1. indium tantalum sulfide (InTaS₄) (P2/m): r2SCAN+rVV10 formation energy -0.9 eV per atom